Formula, Space group, Functional, Result
LaV2Ge2, I4/mmm, DFT-r2SCAN, "abs. cross section per particle volume (small sphere in water, 400–700 nm) 14 μm²/μm³; abs. cross section per particle volume (small sphere in water, 700–1350 nm) 4.8 μm²/μm³"
CaZnIn3, I4mm, DFT-r2SCAN, interband part of Im ε(ω) at a photon energy of 3 eV 16; interband part of Im ε(ω) at a photon energy of 5 eV 3.3
LuCuO3, Pnma, DFT-HSE06, calculated minimum direct energy gap 1.76 eV; calculated band gap including spin-orbit coupling 1.70 eV; calculated Eg^dir (with SOC) 1.76 eV
KNa2UF6, R3, r2SCAN+U, first-neighbor distance r(Na–F) 2.23 Å; first-neighbor distance r(U–F) 2.34 Å; first-neighbor distance r(K–F) 2.62 Å
MnRhIrPt, Pmmm, DFT-r2SCAN, Drude plasma frequency 4.82 eV; √⟨v_F²⟩ 4.38 ×10⁵ m/s; figure of merit ρ0λ 10.2 ×10⁻¹⁶ Ω m²; lowest free-carrier plasma energy 4.62 eV; largest principal value of ωp 4.96 eV; resistivity scaling figure of merit ρλ for the best axis 9.77 ×10⁻¹⁶ Ω m²
Rh6Ga5Si, Immm, DFT-r2SCAN, 4d-projected electron count per Rh site in the occupied bands 8.4; centroid of the occupied Rh 4d PDOS (EF = 0) -3.21 eV; 4s-projected electron count per Ga site in the occupied bands 1.0; centroid of the occupied Ga 4s PDOS (EF = 0) -8.22 eV; 4p-projected electron count per Ga site in the occupied bands 2.1; centroid of the occupied Ga 4p PDOS (EF = 0) -4.91 eV
Y6C3SeS2, C2/m, DFT-r2SCAN, calculated minimum direct energy gap 0.35 eV
Y2MnRuSi2, P-4m2, DFT-r2SCAN, formation energy per atom -0.8 eV/atom